Calculated properties

InAsTe3 (R3m) / optB86b-vdW / calculated Eg (freestanding monolayer) 0.20 eV
beta-gold monoselenide (C2/m) / optB86b-vdW / calculated Eg (freestanding monolayer) 1.17 eV